First-principles data

DFT-PBEsol predicts that LiNb2AgO6 (space group #155) has a volume of 11 Å³/atom.

SCAN predicts that YSc6InN8 (space group #12) (+2.4% uniaxial strain parallel to [001]) has a calculated smallest direct gap of 0.768 eV.

DFT-PBEsol predicts that YSc4N5 (space group #87) has a lowest optical phonon at the zone centre (negative if imaginary) of 201.8 cm⁻¹.

MACE-MPA-0 (machine-learned potential) gives HfPbO4 (space group #115) a formation energy of -2.3 eV/atom.

DFT-PBE gives Ag2PbO2 (space group C2/c) (-1.5% biaxial strain in the (001) plane) an energy relative to the unstrained cell of 1.331 meV/atom and a mean in-plane stress, positive in tension of -0.627 GPa.

DFT-PBE gives tetragonal barium iron arsenide (under biaxial strain of -1.5% in the (001) plane) (remark: doubtful) a strain normal to the (001) plane of 2.000 %.

SevenNet-l3i5 (machine-learned potential) predicts that Ta2Nb3C5 (space group #12) has a shear modulus (Hill average) of 162.6 GPa, a Young's modulus (Hill average) of 414.6 GPa, a Poisson's ratio (Hill average) of 0.275, a longitudinal speed of sound in a polycrystal of 7.156 km/s, a transverse speed of sound in a polycrystal of 3.984 km/s and an elastic Debye temperature of 587.5 K.

HSE06@PBE gives InGa2BN4 (space group #156) a calculated band gap of 2.0 eV.

rVV10 predicts that nickelous iodide (space group #12) (-0.8% uniaxial strain parallel to [100]) has a net magnetic moment of 0.0 μB/atom.

DFT-PBE predicts that Sr2Fe2Al (space group C2) has a formation energy of 0.3 eV/atom.

DFT-PBEsol gives AgFeF4 (space group Cmmm) a net magnetic moment of 0.0 μB/atom.

DFT (LDA) gives SrAu2S4 (space group #88) a hole mass (harmonic mean over directions) of 1.638 m_e.

GFN1-xTB (tight binding) gives Ga4SbAs3 (space group #156) a volume of 25 Å³/atom.

DFT-PBEsol predicts that Sc4GaAlAs6 (space group P3m1) (on the lattice of In4GaAlAs6) has a mean distance to the nearest neighbour of 2.553 Å and a mean distance from the Sc site to its 4 nearest neighbours of 2.602 Å.

DFT (r2SCAN) gives Pt2Ni2GeSi3 (space group #6) (+1.5% uniaxial strain parallel to [100]) a density of states within about 0.2 eV of the Fermi level of 0.242 states/eV per atom.

DFT-PBE gives Y2ScInN4 (space group #12) a hole mass (harmonic mean over directions) of 0.647 m_e, a shear modulus (Hill average) of 99.84 GPa, a Young's modulus (Hill average) of 249.2 GPa, a Poisson's ratio (Hill average) of 0.248 and a longitudinal speed of sound in a polycrystal of 7.020 km/s.

DFT-PBEsol predicts that YH2F (space group #123) (at a pressure of 6 GPa) has a lattice constant a of 4.049 Å, a lattice constant c of 4.216 Å, a density of 2.641 g/cm³, a mean distance to the nearest neighbour of 2.045 Å, a shortest distance from H to its first shell of neighbours of 2.025 Å and a longest distance from H to its first shell of neighbours of 2.025 Å.

DFT-PBE predicts that AuCu2Sn (space group #38) (under biaxial strain of -1% in the (001) plane) has a lattice constant a of 4.309 Å, a lattice constant b of 5.887 Å, a lattice constant c of 10.43 Å, a density of 11.12 g/cm³, a mean distance to the nearest neighbour of 2.705 Å and a shortest distance from Sn to its first shell of neighbours of 2.782 Å.

PET-OMat-S (machine-learned potential) gives BaSnO2 (space group #99) a volume of 19 Å³/atom.

DFT-PBE predicts that Ta2NbCrN4 (space group #156) (under biaxial strain of -0.75% in the (11-20) plane) has a strain normal to the (11-20) plane of 0.816 %.

DFT-PBEsol gives Ge7Si (space group #156) (+3% biaxial strain in (0001), no Poisson relaxation) an energy relative to the unstrained cell of 20.93 meV/atom and a mean in-plane stress, positive in tension of 4.627 GPa.

DFT (r2SCAN) predicts that HfSn2PtSe8 (space group C2/m) has a formation energy of -0.7 eV/atom.

DFT-PBEsol predicts that Sb2TiGaO6 (space group #87) (at a pressure of 12 GPa) has a density of states within about 0.2 eV of the Fermi level of 0.273 states/eV per atom.

DFT (LDA) gives SnGe2C (space group #156) a density of states within about 0.2 eV of the Fermi level of 0.434 states/eV per atom and a mean Fermi velocity of 7.381 10⁵ m/s.

DFT-PBEsol gives HfZrGe2O8 (space group #25) a formation energy of -2.3 eV/atom.

r²SCAN+D3(BJ) predicts that In4SeS3 (space group #1) (under biaxial strain of +1.5% in the (001) plane) has a hole mass (harmonic mean over directions) of 0.409 m_e, an energy relative to the unstrained cell of 1.876 meV/atom and a mean in-plane stress, positive in tension of 0.848 GPa.

DFT (r2SCAN) gives Zn2PH (space group #187) (at a pressure of 4 GPa) a change in volume of -4.806 %.

DFT-PBE gives HfFe6Ge6 (space group #191) a lattice constant a of 5.055 Å and a lattice constant c of 8.082 Å. In the lab, it shows a = 5.045, c = 8.032 Å (X-ray diffraction).

PET-OMat-S (machine-learned potential) gives Ge2Au2Te5 (space group #156) (remark: doubtful: it includes the strain energy of another functional's geometry) an energy relative to the P-3m1 order with 29% unlike pairs of 16.22 meV/atom.

LAK predicts that wurtzite AlN (space group P63mc) (+0.75% biaxial strain in the (0001) plane) has an energy relative to the unstrained cell of 1.760 meV/atom and a mean in-plane stress, positive in tension of 3.651 GPa.

PET-OMat-S (machine-learned potential) predicts that In2AlGaP3As (space group #8) has a lowest optical phonon at the zone centre (negative if imaginary) of 48.66 cm⁻¹.

PET-OMat-S (machine-learned potential) predicts that GaAlSbBi (space group #156) (under biaxial strain of +1.5% in the (0001) plane) has an energy relative to the unstrained cell of 4.009 meV/atom and a mean in-plane stress, positive in tension of 1.303 GPa.